First-principles data

According to r²SCAN + transition-state theory with r²SCAN vibrations, the Si vacancy on Si-terminated C40 NbSi2(10-11) (top atoms shifted to the lowest form found in the cut's own cell) (remark: this method missed its lab check on pure metals' adatoms; its lowest form is 2 × Si vacancy plus Si adatom; a lower path may exist; this form of the face wouldn't be stable in equilibrium) has a log10 of the defect diffusivity perpendicular to [010] in cm²/s at 300 °C of -11.2, a lg(δD) for surface mass transport, δD in cm³/s, T = 100 °C, across [010], stoichiometric crystal of -29.0, a lg(δD) for surface mass transport, δD in cm³/s, T = 300 °C, across [010], stoichiometric crystal of -22.0 and a lg(δD) for surface mass transport, δD in cm³/s, T = 400 °C, across [010], stoichiometric crystal of -20.0.
At the r²SCAN ΔSCF on r²SCAN+rVV10 geometries level, a C atom (bonded to 3 H and C) of intact adsorbed MeCHO on hydroxylated anatase TiO2(001), with 4.7 terminal OH per nm² (coverage 0.78 per nm²) (remark: the real surface's full reconstruction is left out; at best metastable, as a reacted form is lower) shows a C 1s binding energy (referenced to the vacuum level of the adsorbate-free surface, calibrated to one measured line) of 291.24 eV.
At the r²SCAN level, Hf0.5Zr0.5O2 (polar orthorhombic Pca2₁) doped with Ho on 18.8% of the cation sublattice and charge-balanced by vacancies on 4.69% of O sites (fully relaxed, one Hf13Zr13Ho6O61 special quasirandom structure (SQS), single-domain, x_1 along the long axis and x_3 along P, with P referenced to fluorite) (remark: not checked against measurements; the polar phase is strongly distorted; a more distorted form of the stress-free polar phase is lower; functionals disagree widely) shows a piezoelectric coefficient d33 of -0.4 pm/V and an effective piezoelectric coefficient d33,f of a clamped film along c of -0.54 pm/V.
According to PBE0-D3(BJ)//ωB97X-D3(BJ), the gas-phase reaction Al(CH3)ClI + HI → AlClI2 + CH4 has a reaction enthalpy ΔH_r (298 K) of -131.4 kJ mol⁻¹.
According to HSE06, Mg incorporated on the Zr sublattice paired with C incorporated on the O sublattice (Mg_Zr–C_O) in monoclinic zirconia (charge 0, spin 1, on the O site with 3 Zr at a mean 2.09 Å, about C1 symmetry, nucleus: O with 3 Zr at 2.15 to 2.21 Å and 1 Mg at 2.27 Å, 2.7 Å from the atom with the most spin) has a ¹⁷O HFC principal value A_ii (lowest in magnitude) of -6.58 MHz, a ¹⁷O principal hyperfine coupling constant (middle by magnitude) of -7.33 MHz, a ¹⁷O principal hyperfine coupling constant (largest in magnitude) of -13.8 MHz and an A_iso^core(¹⁷O) of 1.81 MHz.
At the r²SCAN on HSE06 geometries level, Hf on Al's site next to Ti on Al's site in wurtzite AlN (space group P63mc) (charge 0, spin 1, about C1 symmetry, nucleus: Ti with 4 N at 1.99 to 2.11 Å, part of the defect and with the most spin) (remark: transition-metal guests' couplings missed their lab check; much of the isotropic part may be the PAW potential's error; the orbital term is left out, and may be large; in a test radical the isotropic part was over 25% off the all-electron value) shows an isotropic part of the ⁴⁷Ti hyperfine tensor of -0.56 MHz.
According to r²SCAN, an In atom (bonded to 5 O; 2.83 Å from the defect) at an O vacancy (charge +2; the missing O was bonded to 3 In; nearest metals In at 2.4 Å, In at 2.6 Å, In at 2.8 Å, In at 2.8 Å and Ga at 2.9 Å) in amorphous indium gallium oxide with an atomic In:Ga ratio of 3:1 (remark: such values missed their lab check, which had only other elements; a learned potential made the glass) has a C_Q(¹¹⁵In) of 192 MHz and a η (EFG) of 0.86.
According to HSE06 on r²SCAN geometries, a Ga atom (neighbours O at 1.85, 1.86, 1.87 and 1.87 Å; nearest metal In at 3.03 Å; 4.89 Å from the defect) at an O vacancy holding one H (charge 0; as H on metal; the missing O was bonded to 2 In and 1 Ga; nearest metals Ga at 1.8 Å, In at 2.4 Å, In at 2.5 Å, Ga at 3.1 Å and Zn at 3.2 Å) in In-Ga-Zn oxide (amorphous, 3:1:2 metal atomic ratio) (remark: a learned potential made the glass; it may ionize in a larger cell; this form is never the stable one in HSE06) has an integrated s spin density within the atom's PAW sphere of 0.005 electrons, a p-electron spin moment of the atom within its PAW sphere of 0.004 electrons and a d-projected spin population within the atomic PAW sphere of 0.001 electrons.
According to HSE06, the arsenic dangling bond backed by two gallium atoms in the vicinity of the interface of Al2O3 with arsenic-terminated GaAs(001) (0.7 Å into the GaAs from interface 1, the upper As-terminated (001) face of GaAs against Al2O3, total charge 0, reaction: As-H + H′2 → As-H′ + HH′) (remark: one path at one site in one model; an end point may not be fully relaxed; the path dips below its start; not checked against measurements) has an IS energy vs. isolated neutral passivated site + H2(g) of 0.41 eV.
According to PBEsol, the band of the antisymmetric deformation of CH3 bonded to C (mixed with the bend of CH bonded to two C and Ru; 3 modes per cell) at the reacting site before the step O-H* + O-Ru(EtCp)* → (O)2Ru* + EtCpH (earlier: Ru(EtCp)(dmpd) binds at O-H and loses dmpd as Hdmpd; dmpd = 2,4-dimethylpentadienyl) on a-SiO2 with 4.1 surface OH sites per nm² (computational cell 1.5 nm² in area) (remark: such values missed their lab check in r2SCAN+rVV10; one small patch, and a learned potential made the glass) has a harmonic vibrational frequency (intensity-weighted average) of 1439 1/cm.
At the PBEsol level, the band of the antisymmetric deformation of CH3 bonded to C (mixed with the scissor of CH2 bonded to C and N; 4 modes per cell) at the reacting site before the step O-H* + O-SiH2(NEt2)* → (O)2SiH2* + HNEt2 (earlier: SiH2(NEt2)2 binds at O-H and loses NEt2 as HNEt2) on a-InGaZnO4 with 6.9 surface OH sites per nm² (computational cell 1.2 nm² in area) (remark: such values missed their lab check in r2SCAN+rVV10; one small patch, and a learned potential made the glass) shows a harmonic vibrational frequency (intensity-weighted average) of 1411 1/cm.
According to HSE06, Ga replacing Hf near the interface of an amorphous HfO2 layer on amorphous InGaZn4O7 (distance to interface 1 = 1.0 Å, in a-HfO2, O coordination number 7) (remark: one site in one model; shallow levels aren't counted; includes a wider rearrangement of the stack) has an equilibrium charge state for E_F = E_VBM of a-InGaZn4O7 of 1 e and a stable charge q with the Fermi energy at the amorphous InGaZn4O7 conduction-band edge of -1 e.